Simulation summary

HSE06 run on Ta3Mo4, (001) film, about 11 Å thick ({100} on the underlying cubic axes), with W for the outermost Mo finished: work function = 4.15 eV
PBEsol run on magnesium nickel phosphide (MgNi4P2) [R-3m], (11-20) facet, 7.5 Å film finished: work function = 4.43 eV
HSE06 run on Mo-Pt-Cu compound MoPt5Cu4 [P4/mmm], (101) facet, 8.2 Å film finished: work function = 4.89 eV
r2SCAN+SOC run on lanthanum silver tin germanide (La3Ag4Sn2Ge2) [C2/m], (110) facet, 6.5 Å film finished: work function = 3.29 eV
r2SCAN run on Sr2YCu3O6 [P4/mmm], (101) surface, 10.7 Å film finished: work function = 3.51 eV
r2SCAN run on gold indium antimonide (Au3InSb2) [I4/mmm], (110) facet, 5.6 Å film finished: work function = 4.50 eV
HSE06 run on Fe-Co-Al compound Fe4CoAl [P4/mmm], (101) facet, 10.7 Å film finished: work function = 3.93 eV
HSE06 run on barium calcium copper oxide (BaCaCuO3) [C2/m], (100) facet, 6.2 Å film (remark: doubtful) finished: work function = 1.90 eV
r2SCAN run on Zr2PtGa2 [P4/mbm], (100) surface, 16.2 Å film finished: work function = 3.64 eV
PBEsol run on NbW2Ge2Si4 [I4mm], (110) facet, 9.2 Å film finished: work function = 4.35 eV
PBEsol+SOC run on GdScSi [I4/mmm], (100) surface, 4.2 Å film finished: work function = 3.06 eV
rVV10+SOC run on WO2F2, sheet finished: work function = 9.15 eV
PBEsol run on PdAl2, (110) film, about 15 Å thick, with Cd for the outermost Al finished: work function = 4.26 eV
HSE06 run on hafnium titanium vanadium nitride (Hf2TiVN4) [R-3m], (11-20) facet, 4.6 Å film finished: work function = 3.18 eV
mBEEF run on Fe-Al compound Fe2Al, (0001) slab, about 10 Å thick ({111} on the underlying cubic axes), with Co for the outermost Fe finished: work function = 4.21 eV
r2SCAN run on Ag-Al compound AgAl [P4/nmm], (100) facet, 8.6 Å film finished: work function = 4.07 eV
LDA run on Ta2NbSi2 [P4/mbm], (100) surface, 10.0 Å film finished: work function = 4.38 eV
HSE06 run on yttrium silicide (YSi2), (110) slab, about 8 Å thick, with La for the outermost Y finished: work function = 3.37 eV
PBEsol run on Sb4SeTe5, neutral Sb-on-Te antisite (site 1 of 3) in a sheet, 20-atom cell (remark: doubtful) finished: work function = 4.96 eV
r2SCAN run on Sr-Ca-Mg compound SrCa4Mg, (110) slab, about 8 Å thick (on the ordered crystal's own axes), with Ba for the outermost Ca finished: work function = 2.50 eV
PBEsol run on Ca-La-In-Ga compound CaLaInGa [F-43m], (110) facet, 8.0 Å film (remark: doubtful: the cell's symmetry or starting geometry may have kept it from a lower structure) finished: work function = 3.48 eV
HSE06 run on Mg-Pd-Au compound Mg8PdAu2 [Immm], (001) facet, 6.2 Å film finished: work function = 3.82 eV
LDA run on strontium palladium arsenide (Sr2Pd4As3) [I-4m2], (100) facet, 8.5 Å film finished: work function = 4.14 eV
PBEsol run on Y-Mn-Au compound YMnAu4 [P4/mmm], (110) facet, 7.5 Å film finished: work function = 4.19 eV
N12 run on Mg-Rh-Bi compound Mg5Rh6Bi [Cmmm], (010) facet, 19.8 Å film finished: work function = 4.00 eV
r2SCAN+D3(BJ)-ATM+SOC run on scandium selenide (Sc3Se) [Cmcm], (001) facet, 16.9 Å film finished: work function = 3.17 eV
PBEsol run on Sr-Zn-Sn compound Sr3Zn2Sn4, (110) slab, about 9 Å thick (on the ordered crystal's own axes) finished: work function = 3.24 eV
r2SCAN run on C11b Ti2Pd, (101) facet, 8.8 Å film finished: work function = 3.25 eV
LDA run on V-Ni compound V2Ni3 [Cmcm], (110) facet, 8.3 Å film (remark: doubtful) finished: work function = 3.80 eV
TM run on Y-Au compound YAu [Cmcm], (100) facet, 7.4 Å film finished: work function = 3.35 eV
SCAN+rVV10 run on Nb-W compound Nb3W [R-3m], (0001) facet, 3.7 Å film finished: work function = 3.80 eV
HSE06 run on strontium osmium oxide (SrOs2O6) [P-31m], (10-11) facet, 13.6 Å film (remark: doubtful) finished: work function = 4.42 eV